Simulation summary

r2SCAN+rVV10 gives HfCl4 adsorbed on a full inhibitor layer of 2,2,6,6-tetramethyl-3,5-heptanedione (enol) (bound by Hthd → C11H19O2* + ½ H2; 1.3 per nm²), less one molecule per cell, on clean (111) surface of copper (1.48 nm² cell) a nearest-neighbor distance from the molecule's Hf to surface Cu of 2.58 Å, a nearest-neighbor distance from the molecule's Cl to surface Cu of 2.44 Å, a vertical position of the precursor's Hf atom relative to the topmost non-hydrogen atom of the unperturbed layer, positive above of -2.8 Å and a q$_{Bader}$ of the adsorbed molecule of -0.34 e. rev-vdW-DF2//r2SCAN+rVV10 gives H$_{2}$S adsorbate on a bare m-HfO$_{2}$(001) slab (coverage 0.95 per nm², intact) (remark: not checked against measurements; the surface is metastable, as it has a lower form; at best metastable, as a reacted form is lower in r2SCAN+rVV10) an adsorption energy, defined as E(adsorbate/surface) − E(surface) − E(free adsorbate) of -0.92 eV. LAK on r2SCAN geometries gives an O atom (bonded to 2 In and 1 Ga; to 2 In, 1 Ga and 1 Zn without the defect; 2.03 Å from the defect) at an O vacancy (charge +2; the missing O was bonded to 3 In and 1 Ga; nearest metals Ga at 2.2 Å, In at 2.2 Å, In at 2.3 Å, In at 2.6 Å and Ga at 3.4 Å) in amorphous InGaZnO4 (remark: such values missed their lab check; a learned potential made the glass) a nuclear quadrupole coupling constant C_Q of ¹⁷O of 5.89 MHz. ωB97X-D3(BJ) gives the initial complex formed between Pt(CH$_{3}$)$_{2}$ and HI in the gas phase before the oxidative-addition step that yields PtH(CH$_{3}$)$_{2}$I (singlet) a molar entropy at 298 K and 1 bar referenced to the isolated reactants of -121.8 J/(mol K) and a net Hirshfeld charge on the first reactant moiety of -0.17 e. RPBE//r2SCAN+rVV10 gives the etch step *WBr2 + *Br → WBr3(g) (the W is an adatom, and takes Br from the terrace) on Br-covered W(110) (3.5 Br atoms per nm² on the terrace) (1.13 nm² cell) (remark: not checked against measurements) an activation energy E$_{a}$ of 0.96 eV and an energy barrier of the back reaction from the adsorbed products of 0.39 eV. CCSD(T)//ωB97X-D3(BJ) gives the reaction AsHBr(g) + e⁻ → AsH⁺(g) + Br⁻(g) + e⁻ (remark: not checked against measurements) a minimum energy thermochemically required for the reaction at 0 K of 8.78 eV. r2SCAN + transition-state theory gives amorphous gallium zinc oxide (Ga:Zn = 1:2 in atomic ratio) with interstitial hydrogen (156-atom sample no. 1) (remark: a learned potential made the glass; the activation energy is too high, to judge by measurements) an E$_{a}$ from an Arrhenius fit of the defect diffusivity over 100–400 °C, charge state +1 of 1.14 eV and a log10 of the diffusion pre-exponential factor D$_{0}$ in cm²/s, charge state +1, 100 to 400 °C of -2.2. PBEsol on r2SCAN+rVV10 geometries predicts that a free-standing (0001) film of 8 cation layers cut from layered hexagonal (P63/mmc) AlN (indexed on a 3.3 × 3.3 × 4.1 Å cell, bare) (remark: not checked against measurements) has a surface energy σ (mean of both faces) of 0.95 J m-2, an E − E$_{bulk}$(wurtzite, P63mc) of 323.1 meV per cation, an energy of the crystal that it was cut from relative to the bulk wurtzite (P63mc) phase of 183.6 meV per cation and a size of the vacuum-level shift from one face to the other of 0.00 eV. rev-vdW-DF2 on r2SCAN+rVV10 geometries gives one Kr atom on free-standing monolayer h-BN with a six-atom hole (one ring) whose 6 rim atoms each carry one H (remark: r2SCAN+rVV10 missed its lab check on the few such cases measured) a physical adsorption energy (negative = energetically favorable) of -0.121 eV. HSE06 ΔSCF on r2SCAN+rVV10 geometries gives a C atom (in C8H26N4Sn; bonded to 3 H and N; one of 8 alike) of reacted Sn(NMe2)4 (turned into C8H26N4Sn (with H2 from the slab, on O)) on α-SiO$_{2}$(0001) (quartz) with 9.7 geminal Si–OH groups per nm² (coverage 0.70 per nm²) (remark: its lab check passed, but had no case like this; other products may be lower) an E$_{B}$(C 1s) (adsorbate-free surface E$_{vac}$ = 0, calibrated to one experimental line) of 291.66 eV. r2SCAN+rVV10 gives initially bare Pd(111), after adsorbing 22.9 H per nm² (0.79 nm² cell) (remark: its electronic state is in doubt; r2SCAN+rVV10's magnetism here may be an artefact) a total number of ruptured back bonds in the cell of 0.0. PBEsol + non-self-consistent spin-orbit coupling on rescaled r2SCAN geometries predicts that a substrate-free layer, 1.37 nm thick, parallel to the (100) plane of ZrN (Fm$\bar{3}$m) (6 atomic layers) has a density of states at the Fermi level of 0.270 states/(eV atom).